compound & system & method & remark & result \\
\hline
*CH3CH2OH → *CH3CHOH + *H on PF3*-precovered Rh(111), 3.0 PF3* nm⁻² & slab area 1.01 × 10⁻¹⁴ cm² per cell & optB88-vdW//rev-vdW-DF2 & the same calculation in rev-vdW-DF2 missed its lab check on clean surfaces' barriers & barrier height from the adsorbed reactant to the transition state 0.74 eV; E_a,rev (from separately adsorbed products) 0.81 eV; coverage-induced shift of the transition-state energy from its clean-surface value, both relative to the gas phase -0.20 eV \\
the reaction HCHO* → HCO* + H* on Ir(111) precovered with 1.9 hfac per nm² & 1.61 nm² cell, hfac: hexafluoroacetylacetonate & RPBE//rev-vdW-DF2 & the saddle is mainly another motion than the bond's breaking & barrier height from the adsorbed reactant to the transition state 0.59 eV; E_a,rev (from separately adsorbed products) 1.20 eV \\
elementary step Rh(CH2CHCH2)(CO)2* → Rh(CH2CCH2)(CO)2* + H* on the I-precovered (7.6 per nm²) Si-terminated RhSi(011) surface of MnP type, axes b < a < c & slab area 1.58 × 10⁻¹⁴ cm² per cell & optB88-vdW//rev-vdW-DF2 & the same calculation in rev-vdW-DF2 missed its lab check on clean surfaces' barriers; an adsorbed state may be short-lived & barrier height from the adsorbed reactant to the transition state 3.10 eV \\
reaction AlH3(N(CH3)3)* → AlH2(N(CH3)3)* + H* on Al/Rh-terminated RhAl(110) precovered with 3.0 PF3 per nm² & slab area 1.01 × 10⁻¹⁴ cm² per cell & r2SCAN+rVV10//rev-vdW-DF2 & the same calculation in rev-vdW-DF2 missed its lab check on clean surfaces' barriers & barrier height from the adsorbed reactant to the transition state 0.05 eV; apparent activation barrier, referenced to the gas-phase reactant -3.43 eV; coverage-induced shift of the transition-state energy from its clean-surface value, both relative to the gas phase 0.12 eV \\
Hf(NH)Cl2* → HfCl2* + NH* on Hf/N-terminated HfN(100) & - & optB88-vdW//rev-vdW-DF2 & the same calculation in rev-vdW-DF2 missed its lab check & barrier height from the adsorbed reactant to the transition state 1.94 eV \\
reaction Co(Me-amd)2* → Co(CH3NC(CH2)NCH3)(Me-amd)* + H* on Si-terminated CoSi2(111) precovered with 8.1 H per nm² & 1.49 nm² cell, Me-amd: N,N'-dimethylacetamidinate & RPBE//rev-vdW-DF2 & it may split as it lands; the layer has a lower arrangement that the search missed & barrier height from the adsorbed reactant to the transition state 1.70 eV \\
reaction Zr(C2H5)CpCl2* → Zr(C2H4)CpCl2* + H* on Al-terminated D023-ZrAl3(110) & - & r2SCAN+rVV10//rev-vdW-DF2 & the same calculation in rev-vdW-DF2 missed its lab check; a bond is so stretched that an adsorbate may be little more than its pieces; the barrier may be too low, as DFT didn't follow the whole path; the barrier may be far too high, as the path may not begin at the reactant's lowest pose & barrier height from the adsorbed reactant to the transition state 1.08 eV \\
reaction MoO2(acac)2* → MoO(acac)2* + O* on Mo(321) & acac: acetylacetonate & r2SCAN+rVV10//rev-vdW-DF2 & the same calculation in rev-vdW-DF2 missed its lab check; the barrier may be far too high, as the path may not begin at the reactant's lowest pose & barrier height from the adsorbed reactant to the transition state 0.76 eV; apparent activation barrier, referenced to the gas-phase reactant -7.25 eV \\
reaction Ti(N(CH3)2)2Cl2* → Ti(N(CH3)2)Cl2* + N(CH3)2* on Al-terminated γ-TiAl(110) precovered with 3.7 CH3CH(CH2)CH3 per nm² & slab area 1.37 × 10⁻¹⁴ cm² per cell & optB88-vdW//rev-vdW-DF2 & the same calculation in rev-vdW-DF2 missed its lab check on clean surfaces' barriers; the surface itself rearranges; the layer rearranges into a higher form than its reference, and a lower one may exist; may include a further rebuilding of the surface & barrier height from the adsorbed reactant to the transition state 2.06 eV; apparent activation barrier, referenced to the gas-phase reactant 1.28 eV \\
CH3CH2CH3* → CH3CH2CH2* + H* on Si/Ti-terminated Ti5Si3(0001) & - & r2SCAN+rVV10//rev-vdW-DF2 & the same calculation in rev-vdW-DF2 missed its lab check; run without spin, with rev-vdW-DF2's change with spin added; the program warned about an electronic state & barrier height from the adsorbed reactant to the transition state 0.36 eV; apparent activation barrier, referenced to the gas-phase reactant -0.19 eV \\
reaction SiH2I2* → SiHI2* + H* on Ni-terminated δ-Ni2Si(100) (axes b < a < c) precovered with 5.7 Cl per nm² & slab area 1.05 × 10⁻¹⁴ cm² per cell & rev-vdW-DF2 & this method missed its lab check on clean surfaces' barriers; an adsorbed state may be short-lived; it may split as it lands & barrier height from the adsorbed reactant to the transition state 0.10 eV \\
CH3C(C)CH3* → CH3C(C)CH2* + H* on Al/Ru-terminated RuAl(110) & - & optB88-vdW//rev-vdW-DF2 & the same calculation in rev-vdW-DF2 missed its lab check & barrier height from the adsorbed reactant to the transition state 0.71 eV \\
reaction Al(dmap)I* → AlI* + dmap* on Al-terminated NiAl(100) & dmap: 1-dimethylamino-2-propoxide & r2SCAN+rVV10//rev-vdW-DF2 & the same calculation in rev-vdW-DF2 missed its lab check; the barrier may be far too high, as the path may not begin at the reactant's lowest pose; DFT didn't follow the whole path & barrier height from the adsorbed reactant to the transition state 0.87 eV \\
reaction IrCl(CO)3* → Ir(CO)3* + Cl* on Si-terminated IrSi(011) (axes b < a < c) precovered with 7.6 CH3 per nm² & slab area 1.57 × 10⁻¹⁴ cm² per cell & r2SCAN+rVV10//rev-vdW-DF2 & the same calculation in rev-vdW-DF2 missed its lab check on clean surfaces' barriers; an adsorbed state may be short-lived; the saddle has no imaginary mode on a rigid slab; the surface itself rearranges; the layer rearranges into a higher form than its reference, and a lower one may exist & barrier height from the adsorbed reactant to the transition state 0.66 eV \\
reaction SiH3CH3* → CH3* + SiH3* on Si-terminated PtSi(011) (axes b < a < c) precovered with 17.7 Pt per nm² & slab area 1.58 × 10⁻¹⁴ cm² per cell & r2SCAN+rVV10//rev-vdW-DF2 & the same calculation in rev-vdW-DF2 missed its lab check on clean surfaces' barriers; an adsorbed state may be short-lived; it may split as it lands; only an estimate, as no saddle converged & barrier height from the adsorbed reactant to the transition state 0.50 eV \\
the reaction SiH3N(CH3)2* → N(CH3)2* + SiH3* on Sc/Si-terminated ScSi(010) (axes c < a < b) & - & r2SCAN+rVV10//rev-vdW-DF2 & the same calculation in rev-vdW-DF2 missed its lab check; the saddle has no imaginary mode on a rigid slab & barrier height from the adsorbed reactant to the transition state 0.46 eV; apparent activation barrier, referenced to the gas-phase reactant -1.39 eV \\
reaction SiH3N(CH3)2* → N(CH3)2* + SiH3* on Si-terminated tetragonal WSi2(112) precovered with 14.5 Si per nm² & slab area 1.24 × 10⁻¹⁴ cm² per cell & r2SCAN+rVV10//rev-vdW-DF2 & the same calculation in rev-vdW-DF2 missed its lab check on clean surfaces' barriers; the search may have missed a lower arrangement of the layer & barrier height from the adsorbed reactant to the transition state 0.55 eV; apparent activation barrier, referenced to the gas-phase reactant -0.72 eV; coverage-induced shift of the transition-state energy from its clean-surface value, both relative to the gas phase 0.01 eV \\
I transfer from adsorbed MoO2I2 to the Mo/Si-terminated tetragonal MoSi2(110) surface to give MoO2I* and I* & - & RPBE//rev-vdW-DF2 & it probably has a faster way to split & barrier height from the adsorbed reactant to the transition state 0.11 eV; apparent activation barrier, referenced to the gas-phase reactant -2.36 eV \\
reaction chd* → cyclo[CH2CHCHCHCHCH]* + H* on Ru(0001) precovered with 1.3 dmbd per nm² & 1.59 nm² cell, chd: 1,3-cyclohexadiene, dmbd: 2,3-dimethylbutadiene & optB88-vdW//rev-vdW-DF2 & the same calculation in rev-vdW-DF2 missed its lab check on clean surfaces' barriers & barrier height from the adsorbed reactant to the transition state 0.17 eV \\
reaction SiI3N(C(CH3)(NCH(CH3)2))(CH(CH3)2)* → iPr-amd* + SiI3* on Ni/Si-terminated NiSi(010) (axes b < a < c) & iPr-amd: N,N'-diisopropylacetamidinate & RPBE//rev-vdW-DF2 & the surface itself rearranges; a lower, chelated state may have been missed; a lower path, on which other bonds change too, may exist; may include a sideways shift of the top layer, which this method favours; only an estimate, as no saddle converged; further bonds break past the saddle; the reactant is unbound in this method, so this means little & barrier height from the adsorbed reactant to the transition state 1.56 eV \\
the reaction Al(CH3)I* → Al(CH3)* + I* on Al/Cu-terminated η2-CuAl(001) (axes b < c < a) & - & optB88-vdW//rev-vdW-DF2 & the same calculation in rev-vdW-DF2 missed its lab check; the saddle has no imaginary mode on a rigid slab & barrier height from the adsorbed reactant to the transition state 0.24 eV \\
the reaction Al(EtCp)Cl2* → Al(EtCp)Cl* + Cl* on Al-terminated Ni2Al3(10-11) & - & RPBE//rev-vdW-DF2 & - & barrier height from the adsorbed reactant to the transition state 0.48 eV; apparent activation barrier, referenced to the gas-phase reactant -0.79 eV \\
the reaction Ti(CH3)Cl2* → Ti(CH3)Cl* + Cl* on N/Ti-terminated TiN(100) & - & RPBE//rev-vdW-DF2 & - & barrier height from the adsorbed reactant to the transition state 1.02 eV \\
reaction Cu(hfac)(cod)* → Cu(CF3C(O)CC(CF3)O)(cod)* + H* on Al-terminated θ-CuAl2(001) precovered with 3.8 CH3 per nm² & 1.83 nm² cell, cod: 1,5-cyclooctadiene, hfac: hexafluoroacetylacetonate & optB88-vdW//rev-vdW-DF2 & the same calculation in rev-vdW-DF2 missed its lab check on clean surfaces' barriers; the surface itself rearranges; a bond is so stretched that an adsorbate may be little more than its pieces; an adsorbed state may be short-lived; it may split as it lands; the search may have missed a lower arrangement of the layer & barrier height from the adsorbed reactant to the transition state 2.64 eV \\
the reaction IrCl(CO)3* → Ir(CO)3* + Cl* on Al/Ir-terminated IrAl(110) precovered with 5.9 CH3 per nm² & 1.02 nm² cell & RPBE//rev-vdW-DF2 & the saddle has no imaginary mode on a rigid slab & barrier height from the adsorbed reactant to the transition state 0.50 eV; apparent activation barrier, referenced to the gas-phase reactant 0.21 eV \\
SiCl4(ads) → SiCl3(ads) + Cl(ads) on C54 TiSi2(111) (Si termination, N(CH3)2 precoverage 3.7 nm⁻²) & slab area 1.36 × 10⁻¹⁴ cm² per cell & rev-vdW-DF2 & this method missed its lab check on clean surfaces' barriers; the barrier may be too high, as the path starts above the reactants' lowest state & barrier height from the adsorbed reactant to the transition state 1.17 eV; apparent activation barrier, referenced to the gas-phase reactant 0.82 eV; coverage-induced shift of the transition-state energy from its clean-surface value, both relative to the gas phase 0.60 eV \\
CH2OH* dissociation into CH2* + OH* on the silicon-terminated (210) surface of HfSi (b < c < a setting) & - & RPBE//rev-vdW-DF2 & - & barrier height from the adsorbed reactant to the transition state 0.48 eV \\
dissociation of adsorbed Si2H6 into SiH3SiH2* and H* on Si-terminated NbSi2(10-12) bearing 3.9 N(CH3)2 per nm² & slab area 1.53 × 10⁻¹⁴ cm² per cell & rev-vdW-DF2 & this method missed its lab check on clean surfaces' barriers; the layer rearranges into a higher form than its reference, and a lower one may exist; an adsorbed state may be short-lived & barrier height from the adsorbed reactant to the transition state 0.02 eV \\
reaction CoCp2* → Co(cyclo[CCHCHCHCH])(Cp)* + H* on Co/Si-terminated CoSi(100) precovered with 10.2 H per nm² & slab area 1.56 × 10⁻¹⁴ cm² per cell & r2SCAN+rVV10//rev-vdW-DF2 & the same calculation in rev-vdW-DF2 missed its lab check on clean surfaces' barriers; the energy of spin polarization is rev-vdW-DF2's; includes a transfer of charge that depends on the cell, and is probably overstated; the slab's lower magnetic state isn't used & barrier height from the adsorbed reactant to the transition state 0.39 eV \\
cyclo[CH(SiH3)CHCHCHCH](ads) → Cp(ads) + SiH3(ads) on Si-terminated ZrSi2(021), axes c < a < b & - & rev-vdW-DF2 & this method missed its lab check & barrier height from the adsorbed reactant to the transition state 0.88 eV; apparent activation barrier, referenced to the gas-phase reactant -0.47 eV \\